Computed values

4H-silicon carbide, Ca-on-Si substitution (Ca_Si), 4H polytype, quasi-cubic (k) Si site, charge -2, no free-carrier scattering, 1e20 defects/cm³, averaged over directions by HSE06 (partly with r2SCAN force constants) + T-matrix and Boltzmann transport (remark: the same calculation in r2SCAN missed its lab check on dopants that give free carriers; the defect's scattering is probably a little low; from a small supercell, whose images affect the defect strongly) => κph at room temperature for a 20 nm phonon-boundary scattering length 25.5 W m⁻¹ K⁻¹, κph at room temperature for a 100 nm phonon-boundary scattering length 53.9 W m⁻¹ K⁻¹, κph at room temperature for a 1000 nm phonon-boundary scattering length 91.8 W m⁻¹ K⁻¹
indium gallium zinc oxide in R3m, La-on-In substitution (La_In), ordered model, neutral, 1e20 defects/cm³, averaged over directions by HSE06 (partly with r2SCAN force constants) + T-matrix and Boltzmann transport (remark: the same calculation in r2SCAN missed its lab check; the real, disordered material conducts heat much less well) => κph at room temperature for a 20 nm phonon-boundary scattering length 5.46 W m⁻¹ K⁻¹, κph at room temperature for a 100 nm phonon-boundary scattering length 9.47 W m⁻¹ K⁻¹, κph at room temperature for a 1000 nm phonon-boundary scattering length 15.7 W m⁻¹ K⁻¹
diamond cubic silicon, Pt substitutional (Pt_Si), charge +1, 1 unpaired electron, no free-carrier scattering by r2SCAN + T-matrix and Boltzmann transport (remark: this method missed its lab check on dopants that give free carriers; leaves out scattering by the defect's spin or reorientation; rough, as its electronic state depends on the k-points) => κph (T = 300 K, n_def = 1 × 10¹⁷ cm⁻³) 161 W m⁻¹ K⁻¹, kL (300 K, defect conc. 1e18 cm⁻³) 144 W m⁻¹ K⁻¹, lattice heat conductivity for 1 × 10¹⁹ defects per cubic centimeter at room temperature 101 W m⁻¹ K⁻¹, kph (300 K, defect conc. 1e20 cm⁻³) 43.0 W m⁻¹ K⁻¹
cubic boron arsenide in F-43m, Si at an interstitial site (Si_i), charge +2, no free-carrier scattering, 1e20 defects/cm³ by HSE06 (partly with r2SCAN force constants) + T-matrix and Boltzmann transport (remark: the same calculation in r2SCAN missed its lab check on dopants that give free carriers; from a small supercell, whose images affect the defect strongly) => lattice thermal conductivity at room temperature with defect scattering from force-constant changes only (defect mass neglected) 151 W m⁻¹ K⁻¹
α-Al2O3 in R-3c, interstitial Mg, charge +2, no free-carrier scattering, 1e20 defects/cm³ by PBEsol (partly with r2SCAN force constants) + T-matrix and Boltzmann transport (remark: the same calculation in r2SCAN missed its lab check on dopants that give free carriers; the defect's scattering is probably a little low) => 300 K lattice thermal conductivity k⊥c 30.0 W m⁻¹ K⁻¹, lattice contribution to the thermal conductivity in the c direction at room temperature 29.9 W m⁻¹ K⁻¹
tetragonal rutile tin dioxide, N-on-O substitution (N_O), charge -1, no free-carrier scattering, 1e20 defects/cm³, averaged over directions by r2SCAN + T-matrix and Boltzmann transport (remark: this method missed its lab check on dopants that give free carriers) => κ_lat at room temperature with the defects modeled as pure mass disorder 47.1 W m⁻¹ K⁻¹
cubic boron phosphide, Ge-on-B substitution (Ge_B), charge +1, no free-carrier scattering by HSE06 (partly with r2SCAN force constants) + T-matrix and Boltzmann transport (remark: the same calculation in r2SCAN missed its lab check on dopants that give free carriers; from a small supercell, whose images affect the defect strongly) => κph (T = 300 K, n_def = 1 × 10¹⁷ cm⁻³) 530 W m⁻¹ K⁻¹, kL (300 K, defect conc. 1e18 cm⁻³) 495 W m⁻¹ K⁻¹, lattice heat conductivity for 1 × 10¹⁹ defects per cubic centimeter at room temperature 370 W m⁻¹ K⁻¹, kph (300 K, defect conc. 1e20 cm⁻³) 185 W m⁻¹ K⁻¹, lattice thermal conductivity κL (300 K, 1e21 defects/cm³) 63.4 W m⁻¹ K⁻¹
cubic diamond (carbon), Cd substitutional (Cd_C), charge +1, 3 unpaired electrons, no free-carrier scattering by PBEsol (partly with r2SCAN force constants) + T-matrix and Boltzmann transport (remark: the same calculation in r2SCAN missed its lab check on dopants that give free carriers; leaves out scattering by the defect's spin or reorientation; from a small supercell, whose images affect the defect strongly) => κph (T = 300 K, n_def = 1 × 10¹⁷ cm⁻³) 2280 W m⁻¹ K⁻¹, kL (300 K, defect conc. 1e18 cm⁻³) 2130 W m⁻¹ K⁻¹, lattice heat conductivity for 1 × 10¹⁹ defects per cubic centimeter at room temperature 1480 W m⁻¹ K⁻¹, kph (300 K, defect conc. 1e20 cm⁻³) 489 W m⁻¹ K⁻¹
zinc-blende AlP in F-43m, As on Al's site, charge +2, no free-carrier scattering, 1e20 defects/cm³ by r2SCAN + T-matrix and Boltzmann transport (remark: this method missed its lab check on dopants that give free carriers; the defect's scattering is probably a little low) => κph at room temperature for a 20 nm phonon-boundary scattering length 11.2 W m⁻¹ K⁻¹, κph at room temperature for a 100 nm phonon-boundary scattering length 23.3 W m⁻¹ K⁻¹, κph at room temperature for a 1000 nm phonon-boundary scattering length 40.4 W m⁻¹ K⁻¹
ZB gallium arsenide, Ti-on-Ga substitution (Ti_Ga), charge +1, no free-carrier scattering by r2SCAN + T-matrix and Boltzmann transport (remark: this method missed its lab check on dopants that give free carriers; the defect's scattering is probably a little low) => κph (T = 300 K, n_def = 1 × 10¹⁷ cm⁻³) 42.5 W m⁻¹ K⁻¹, kL (300 K, defect conc. 1e18 cm⁻³) 42.3 W m⁻¹ K⁻¹, lattice heat conductivity for 1 × 10¹⁹ defects per cubic centimeter at room temperature 39.9 W m⁻¹ K⁻¹, kph (300 K, defect conc. 1e20 cm⁻³) 27.9 W m⁻¹ K⁻¹, lattice thermal conductivity κL (300 K, 1e21 defects/cm³) 11.9 W m⁻¹ K⁻¹
zincblende aluminum arsenide in F-43m, F-on-As substitution (F_As), neutral, F relaxed off the site, like an interstitial beside a vacancy by HSE06 (partly with r2SCAN force constants) + T-matrix and Boltzmann transport (remark: the same calculation in r2SCAN missed its lab check) => κph (T = 300 K, n_def = 1 × 10¹⁷ cm⁻³) 99.6 W m⁻¹ K⁻¹, kL (300 K, defect conc. 1e18 cm⁻³) 95.5 W m⁻¹ K⁻¹, lattice heat conductivity for 1 × 10¹⁹ defects per cubic centimeter at room temperature 71.4 W m⁻¹ K⁻¹, kph (300 K, defect conc. 1e20 cm⁻³) 30.3 W m⁻¹ K⁻¹, lattice thermal conductivity κL (300 K, 1e21 defects/cm³) 10.2 W m⁻¹ K⁻¹
ZB indium arsenide, F-on-As substitution (F_As), neutral, F relaxed off the site, like an interstitial beside a vacancy by PBEsol (partly with r2SCAN force constants) + T-matrix and Boltzmann transport (remark: the same calculation in r2SCAN missed its lab check; the host's gap nearly or wholly closes in this functional; rough, as an atom is too loosely held to be harmonic) => κph (T = 300 K, n_def = 1 × 10¹⁷ cm⁻³) 20.7 W m⁻¹ K⁻¹, kL (300 K, defect conc. 1e18 cm⁻³) 19.9 W m⁻¹ K⁻¹, lattice heat conductivity for 1 × 10¹⁹ defects per cubic centimeter at room temperature 15.4 W m⁻¹ K⁻¹, kph (300 K, defect conc. 1e20 cm⁻³) 7.57 W m⁻¹ K⁻¹, lattice thermal conductivity κL (300 K, 1e21 defects/cm³) 2.84 W m⁻¹ K⁻¹
wurtzite gallium nitride in P63mc, Ni at an interstitial site (Ni_i), charge +2, 2 unpaired electrons, no free-carrier scattering, 1e20 defects/cm³, averaged over directions by r2SCAN + T-matrix and Boltzmann transport (remark: this method missed its lab check on dopants that give free carriers; the defect's scattering is probably a little low; leaves out scattering by the defect's spin or reorientation) => κph at room temperature for a 20 nm phonon-boundary scattering length 14.7 W m⁻¹ K⁻¹, κph at room temperature for a 100 nm phonon-boundary scattering length 30.6 W m⁻¹ K⁻¹, κph at room temperature for a 1000 nm phonon-boundary scattering length 61.5 W m⁻¹ K⁻¹
wurtzite AlN in P63mc, interstitial H, charge -1, no free-carrier scattering, 1e20 defects/cm³ by r2SCAN + T-matrix and Boltzmann transport (remark: this method missed its lab check on dopants that give free carriers; the defect's scattering is probably a little low) => 300 K lattice thermal conductivity k⊥c 271 W m⁻¹ K⁻¹, lattice contribution to the thermal conductivity in the c direction at room temperature 258 W m⁻¹ K⁻¹
zincblende gallium phosphide, Al-on-Ga substitution (Al_Ga), neutral, 1e20 defects/cm³ by PBEsol (partly with r2SCAN force constants) + T-matrix and Boltzmann transport (remark: the same calculation in r2SCAN missed its lab check) => κph at room temperature for a 20 nm phonon-boundary scattering length 7.21 W m⁻¹ K⁻¹, κph at room temperature for a 100 nm phonon-boundary scattering length 17.6 W m⁻¹ K⁻¹, κph at room temperature for a 1000 nm phonon-boundary scattering length 41.9 W m⁻¹ K⁻¹
wurtzite BeO in P63mc, interstitial Li, charge +1, no free-carrier scattering, 1e20 defects/cm³ by r2SCAN + T-matrix and Boltzmann transport (remark: this method missed its lab check on dopants that give free carriers; the defect's scattering is probably a little low) => 300 K lattice thermal conductivity k⊥c 236 W m⁻¹ K⁻¹, lattice contribution to the thermal conductivity in the c direction at room temperature 227 W m⁻¹ K⁻¹
β-Ga2O3 in C2/m, Ta on Ga's site, octahedral Ga site, charge +2, no free-carrier scattering, averaged over directions by PBEsol (partly with r2SCAN force constants) + T-matrix and Boltzmann transport (remark: the same calculation in r2SCAN missed its lab check on dopants that give free carriers; the defect's scattering is probably a little low) => κph (T = 300 K, n_def = 1 × 10¹⁷ cm⁻³) 17.0 W m⁻¹ K⁻¹, kL (300 K, defect conc. 1e18 cm⁻³) 16.9 W m⁻¹ K⁻¹, lattice heat conductivity for 1 × 10¹⁹ defects per cubic centimeter at room temperature 16.1 W m⁻¹ K⁻¹, kph (300 K, defect conc. 1e20 cm⁻³) 12.4 W m⁻¹ K⁻¹, lattice thermal conductivity κL (300 K, 1e21 defects/cm³) 6.47 W m⁻¹ K⁻¹
MgO in Fm-3m, vacancy on O's site, charge +2, no free-carrier scattering by r2SCAN + T-matrix and Boltzmann transport (remark: this method missed its lab check on dopants that give free carriers; the defect's scattering is probably a little low; a lower structure may have been missed; this charge state may not be the stable one) => κph (T = 300 K, n_def = 1 × 10¹⁷ cm⁻³) 53.8 W m⁻¹ K⁻¹, kL (300 K, defect conc. 1e18 cm⁻³) 53.6 W m⁻¹ K⁻¹, lattice heat conductivity for 1 × 10¹⁹ defects per cubic centimeter at room temperature 52.1 W m⁻¹ K⁻¹, kph (300 K, defect conc. 1e20 cm⁻³) 42.4 W m⁻¹ K⁻¹, lattice thermal conductivity κL (300 K, 1e21 defects/cm³) 21.7 W m⁻¹ K⁻¹
c-indium oxide, Ca-on-In substitution (Ca_In), C2-symmetric In site, charge -1, no free-carrier scattering, 1e20 defects/cm³ by PBEsol (partly with r2SCAN force constants) + T-matrix and Boltzmann transport (remark: the same calculation in r2SCAN missed its lab check on dopants that give free carriers; the defect's scattering is probably a little low) => lattice thermal conductivity at room temperature with defect scattering from force-constant changes only 12.4 W m⁻¹ K⁻¹
zincblende indium phosphide in F-43m, I-on-P substitution (I_P), charge +2, no free-carrier scattering, 1e20 defects/cm³ by r2SCAN + T-matrix and Boltzmann transport (remark: this method missed its lab check on dopants that give free carriers; the defect's scattering is probably a little low) => lattice thermal conductivity at room temperature with defect scattering from force-constant changes only 21.9 W m⁻¹ K⁻¹
monoclinic hafnium oxide in P21/c, N-on-O substitution (N_O), threefold O site, charge -1, no free-carrier scattering, averaged over directions by r2SCAN + T-matrix and Boltzmann transport (remark: this method missed its lab check on dopants that give free carriers; the defect's scattering is probably a little low; the host's anharmonic force constants fit less well than usual) => κph (T = 300 K, n_def = 1 × 10¹⁷ cm⁻³) 13.0 W m⁻¹ K⁻¹, kL (300 K, defect conc. 1e18 cm⁻³) 13.0 W m⁻¹ K⁻¹, lattice heat conductivity for 1 × 10¹⁹ defects per cubic centimeter at room temperature 13.0 W m⁻¹ K⁻¹, kph (300 K, defect conc. 1e20 cm⁻³) 12.7 W m⁻¹ K⁻¹, lattice thermal conductivity κL (300 K, 1e21 defects/cm³) 10.7 W m⁻¹ K⁻¹
c-boron nitride, Si-on-B substitution (Si_B), charge +1, no free-carrier scattering, 1e20 defects/cm³ by r2SCAN + T-matrix and Boltzmann transport (remark: this method missed its lab check on dopants that give free carriers) => κ_lat at room temperature with the defects modeled as pure mass disorder 520 W m⁻¹ K⁻¹
diamond-cubic germanium, Ca substitutional (Ca_Ge), charge -2, Ca relaxed off the site, like an interstitial beside a vacancy, no free-carrier scattering, 1e20 defects/cm³ by HSE06 (partly with r2SCAN force constants) + T-matrix and Boltzmann transport (remark: the same calculation in r2SCAN missed its lab check on dopants that give free carriers; from a small supercell, whose images affect the defect strongly) => κph at room temperature for a 20 nm phonon-boundary scattering length 5.48 W m⁻¹ K⁻¹, κph at room temperature for a 100 nm phonon-boundary scattering length 8.94 W m⁻¹ K⁻¹, κph at room temperature for a 1000 nm phonon-boundary scattering length 13.4 W m⁻¹ K⁻¹
β-silicon nitride, B at an interstitial site (B_i), charge +1, no free-carrier scattering, 1e20 defects/cm³, averaged over directions by PBEsol (partly with r2SCAN force constants) + T-matrix and Boltzmann transport (remark: the same calculation in r2SCAN missed its lab check on dopants that give free carriers; the defect's scattering is probably a little low; this method makes the pure crystal's conductivity far too high) => lattice thermal conductivity at room temperature with defect scattering from force-constant changes only (defect mass neglected) 87.2 W m⁻¹ K⁻¹
zinc-blende GaSb in F-43m, Te on Sb's site, charge +1, no free-carrier scattering, 1e20 defects/cm³ by r2SCAN + T-matrix and Boltzmann transport (remark: this method missed its lab check on dopants that give free carriers; the defect's scattering is probably a little low) => κph at room temperature for a 20 nm phonon-boundary scattering length 4.33 W m⁻¹ K⁻¹, κph at room temperature for a 100 nm phonon-boundary scattering length 10.0 W m⁻¹ K⁻¹, κph at room temperature for a 1000 nm phonon-boundary scattering length 20.9 W m⁻¹ K⁻¹
wurtzite zinc oxide, vanadium-on-Zn substitution, charge +3, no free-carrier scattering, 1e20 defects/cm³ by r2SCAN + T-matrix and Boltzmann transport (remark: this method missed its lab check on dopants that give free carriers; the defect's scattering is probably a little low) => 300 K lattice thermal conductivity k⊥c 25.4 W m⁻¹ K⁻¹, lattice contribution to the thermal conductivity in the c direction at room temperature 27.3 W m⁻¹ K⁻¹